DFT results

* AlH(CH₃)₂ + TaCl₅ → AlH(CH₃)₂Cl + TaCl₄ reaction with all species adsorbed on Al-terminated Al₃Ta(110): harmonic transition-state theory on r2SCAN+rVV10//rev-vdW-DF2 (remark: the same calculation in rev-vdW-DF2 missed its lab check on barriers) log₁₀(k_1/s⁻¹), forward step, per site with θ = 1 for each adsorbed reactant, T = 200 °C 6.8, log₁₀(k_1/s⁻¹), forward step, per site with θ = 1 for each adsorbed reactant, T = 300 °C 7.7, log₁₀(k_1/s⁻¹), forward step, per site with θ = 1 for each adsorbed reactant, T = 400 °C 8.4
* gas-phase reaction Re(CF3)(CO)5 → Re(CF3)(CO)4 + CO: ωB97M(2)//PBE0-D3(BJ) (remark: not checked against measurements) bond dissociation enthalpy (BDE) at 298 K 176.1 kJ/mol
* clean NiSi(010) slab (Miller indices referred to the Pnma cell with b shortest), C atom (in C3NiO3; bonded to O and Ni; one of 2 alike) of reacted Ni(CO)4 (split into C3NiO3 (on Ni and Si) and CO (on Ni)), adsorbed at an areal density of 0.89/nm²: r2SCAN+rVV10 (remark: the thin slab distorts; the surface is metastable, as it has a lower form; other products may be lower) C–O bond length 1.14 Å, C–Ni bond length 1.79 Å, height above the topmost non-hydrogen atom of the adsorbate-free surface 2.9 Å
* m-zirconium(IV) oxide, H–H defect pair (Hᵢ–Hᵢ), charge -1, spin 1/2, about C1 symmetry, nucleus: Zr with 7 O at 2.05 to 2.28 Å, 5.72 Å from the atom with the most spin: PBEsol on HSE06 geometries (remark: hardly checked against measurements for such a metal; this charge is never the stable one; much of the isotropic part may be the PAW potential's error; the isotropic part is numerically unsure by about 3 MHz; the orbital term is left out, and may be large; the isotropic part lacks core polarization) ⁹¹Zr isotropic hyperfine coupling constant -7.02 MHz
* gas-phase dissociative electron attachment e⁻ + ScCl2(OMe) → ScCl2 + OCH3⁻: CCSD(T)//ωB97X-D3(BJ) (remark: not checked against measurements) minimum energy thermochemically required for the reaction at 0 K 3.97 eV
* gaseous MoH(CO), name: carbonylhydridomolybdenum: CCSD(T)//ωB97X-D3(BJ) (remark: not checked against measurements) IP_vert 8.00 eV, adiabatic IE 7.06 eV
* solid Ti(C4H9Se)2(C5H5)2 (C4H9Se has SMILES CC(C)(C)[Se-]), molecular crystal, C2/c, Z = 2 (primitive cell), ordered model of the disordered structure: PBE0-D4//rev-vdW-DF2 (remark: the same calculation in rev-vdW-DF2 missed its lab check on differences between like compounds; melting and decomposition are ignored; this method overstates metal-organics' vapor pressures, on average over tenfold) log10 vapour pressure (Pa) at 25 °C -3.3, log10 vapour pressure (Pa) at 200 °C 3.5, log10 vapour pressure (Pa) at 250 °C 4.6, log10 vapour pressure (Pa) at 300 °C 5.5, T_sub(P_vap = 1 Torr) 421 K
* the gas-phase dissociative ionization e⁻ + Bi(NMe2)2 → Bi(NMe2)⁺ + NMe2 + 2 e⁻: CCSD(T)//ωB97X-D3(BJ) (remark: not checked against measurements; spin-contaminated) minimum energy thermochemically required for the reaction at 0 K 8.25 eV
* w-aluminium nitride, W substitutional on Al (W_Al), [defect] = 1×10²⁰ cm⁻³, q = +3, ignoring scattering from mobile carriers: PBEsol (partly with r2SCAN force constants) + T-matrix and Boltzmann transport (remark: the same calculation in r2SCAN missed its lab check on dopants that give free carriers) mode-averaged phonon scattering rate at 2 THz due solely to defect-induced mass disorder 9.1 ns⁻¹, mode-averaged phonon scattering rate at 3 THz due solely to defect-induced mass disorder 190 ns⁻¹, mode-averaged phonon scattering rate at 4 THz due solely to defect-induced mass disorder 420 ns⁻¹, mode-averaged phonon scattering rate at 6 THz due solely to defect-induced mass disorder 72 ns⁻¹, mode-averaged phonon scattering rate at 8 THz due solely to defect-induced mass disorder 65 ns⁻¹, mode-averaged phonon scattering rate at 12 THz due solely to defect-induced mass disorder 72 ns⁻¹
* electron-impact ion-pair formation from gas-phase MnF₃ giving MnF₂⁺ and F⁻: B2GP-PLYP-D3(BJ)//ωB97X-D3(BJ) (remark: not checked against measurements) minimum energy thermochemically required for the reaction at 0 K 10.89 eV
* SiH₄ on an a-SiO₂ surface with an OH density of 4.1 nm⁻², adsorbed without dissociation, 0.69/nm²: HSE06-D3//r2SCAN+rVV10 (remark: the same calculation in r2SCAN+rVV10 missed its lab check; one small patch, and a learned potential made the glass; the surface is metastable, as it has a lower form) ΔE_ads (negative means binding) -0.41 eV
* free pair of neutral scandium and strontium atoms, lowest-lying state found, central collision (b = 0), energy in the centre-of-mass frame: scalar-relativistic r2SCAN (remark: not checked against measurements) distance of closest approach at 1 eV 2.294 Å, distance of closest approach at 3 eV 1.999 Å, distance of closest approach at 10 eV 1.677 Å, distance of closest approach at 30 eV 1.388 Å, distance of closest approach at 100 eV 1.074 Å, distance of closest approach at 300 eV 0.815 Å
* near-interface oxygen vacancy in a-Al₂O₃/a-InGaZnO₄, 2.0 Å deep in a-Al₂O₃ from interface 1, bonded to 2 Al and 1 In, for E_F at the valence band edge of a-InGaZnO₄ and O₂ molecules as the reservoir: HISS (remark: one site in one model; a lower structure may be missing; not checked against measurements) defect formation energy in charge state +2 -1.97 eV
* NMe2Pr adsorbed on hydroxylated α-Al2O3(0001), with 15.3 bridging OH per nm², adsorbed without dissociation, 0.73/nm²: r2SCAN+rVV10 distortion energy of the surface on adsorption 0.05 eV, adsorbate strain energy (distortion/interaction analysis) 0.03 eV, interaction energy of the deformed adsorbate and surface -0.90 eV, nonlocal dispersion contribution to the adsorption energy -0.41 eV
* antipolar orthorhombic (Pbca) Hf0.5Zr0.5O2 with Te on 3.12% of the cation sites, stress-free, one quasi-random Zr16Hf15TeO64 cell: PBEsol (remark: not checked against measurements) energy above the polar orthorhombic phase (Pca2_1) -10.5 meV per formula unit
* electron-attachment-induced SH loss from gas-phase In(SH)₃ giving In(SH)₂⁻: r2SCAN-D4//ωB97X-D3(BJ) (remark: not checked against measurements) minimum energy thermochemically required for the reaction at 0 K 0.41 eV
* gas-phase dissociative electron attachment e⁻ + FeCpEt(CO) → FeCp(CO) + C2H5⁻: B2GP-PLYP-D3(BJ)//ωB97X-D3(BJ) (remark: not checked against measurements; a ground state's spin is unsure; spin-contaminated) minimum energy thermochemically required for the reaction at 0 K 2.93 eV
* a shorted capacitor of tetragonal (P42/nmc) HfO2 (100) between Mo(110) electrodes, 8 cation planes thick, clamped to the polar phase's lattice, pseudocubic indices, fourfold axis in the plane along the polar phase's long axis, bcc Mo strained to fit the film, abrupt single-domain model: LDA on r2SCAN+rVV10 geometries (remark: not checked against measurements) energy relative to the same capacitor with the film in the polar phase 58 meV per formula unit, part of the energy relative to the polar capacitor that comes from the two interfaces and the field -0.22 J/m²
* the aqueous conversion of [Ta(C6H6O7)(OH)3(H2O)] (distorted octahedral, singlet, ligand bound by 1 alcohol O and 1 carboxyl O, protonated at carboxyl O ×2) to [Ta(C6H5O7)(OH)2(H2O)] (octahedral, singlet, ligand bound by 1 alcohol O and 2 carboxyl O, protonated at carboxyl O), balanced by liquid water; ligand, in any protonation state: citrate: ωB97M-V/SMD//B3LYP-D4 with no outer waters (remark: not checked against measurements) Gibbs energy change under standard-state conditions at 25 °C 15.1 kJ/mol
* (001)Si/SiO₂ structure (model no. 2), O atom (bonded to 2 Si at 1.62 Å with an angle of 139°; 5.4 Å into the amorphous SiO2 from the interface) in a stack: HSE06 (remark: one small model of the interface) O IAO charge (ground state) -0.92 e
* amorphous InGaZnO4, O atom (bonded to 1 In, 2 Ga and 1 Zn at 1.86 to 2.27 Å), defect-free, quenched sample 6: LAK on r2SCAN geometries (remark: such values missed their lab check; a learned potential made the glass) ¹⁷O NMR quadrupolar coupling parameter C_Q -2.23 MHz
* dissociation of adsorbed CCHCHCO into adsorbed CCHCHC and O on Ni(111): harmonic transition-state theory on RPBE//rev-vdW-DF2 log10 k_fwd (s⁻¹) at 200 °C -0.1, log10 k_fwd (s⁻¹) at 300 °C 2.1, log10 k_fwd (s⁻¹) at 400 °C 3.7, common logarithm of the rate constant of the back reaction in s⁻¹ per site, at 300 °C and unit coverages 2.7
* amorphous Si3N4 with 4.3 NH2 and 4.3 NH per nm², O atom (in C6MoO6; bonded to C; 2.2 Å above the adsorbate-free surface's top heavy atom; one of 4 alike) of reacted Mo(CO)6 (turned into C6H2MoNO6 (with NH2 from the slab, on Si)), coverage 0.86 per nm²: r2SCAN ΔSCF on r2SCAN+rVV10 geometries (remark: not checked against measurements; one small patch, and a learned potential made the glass; the surface is metastable, as it has a lower form; other products may be lower) core-level O 1s binding-energy shift (relative to O bonded to C in gaseous hexacarbonylmolybdenum) -2.51 eV, initial-state part of the O 1s shift (relative to O bonded to C in gaseous hexacarbonylmolybdenum) -1.56 eV, final-state (screening) part of the O 1s shift (relative to O bonded to C in gaseous hexacarbonylmolybdenum) -0.95 eV
* wurtzite gallium mononitride, Ga-site vacancy (V_Ga), charge -2, spin 1/2, about Cs symmetry, nucleus: Ga with 4 N at 1.85 to 1.98 Å, 3.86 Å from the atom with the most spin, mean of 2 alike: HSE06 (remark: the isotropic part lacks core polarization) gallium-69 hyperfine parameter along the principal axis of weakest coupling -3.87 MHz, gallium-69 hyperfine parameter along the principal axis of second-strongest coupling -4.72 MHz, ⁶⁹Ga principal hyperfine coupling constant (largest in magnitude) -4.75 MHz